First-principles data

r2SCAN on HSE06 geometries gives Ca on Ga's site next to a vacancy of N in wurtzite GaN [P63mc] (charge +1, spin 1/2, about Cs symmetry, nucleus: Ga with 4 N at 1.92 to 1.99 Å, 5.31 Å from the atom with the most spin, mean of 2 alike) (remark: rough, as it's sensitive to the k-mesh; the isotropic part lacks core polarization; in a test radical the isotropic part was over 25% off the all-electron value) an isotropic hf interaction constant a of ⁶⁹Ga of 24.7 MHz and a Ga-69 dipolar hyperfine constant A_dip (A∥ = A_iso + 2A_dip) of 1.68 MHz.
HSE06 predicts that the Rh_{Ga} defect in β-Ga2O3 (charge +2, spin 1, on the Ga site with 6 O at a mean 2.00 Å, about Cs symmetry, nucleus: Ga with 4 O at 1.81 to 1.91 Å, 3.41 Å from the atom with the most spin, mean of 2 alike) (remark: the isotropic part lacks core polarization) has an isotropic hf interaction constant a of ⁶⁹Ga of -14.8 MHz and a Ga-69 dipolar hyperfine constant A_dip (A∥ = A_iso + 2A_dip) of 0.82 MHz.